Calculated properties

## Rb3YTa2O8 (P-3m1, No. 164)
r2SCAN meta-GGA results
electron mass (in the ab plane): 0.47 m_e
electron mass (along c): 0.58 m_e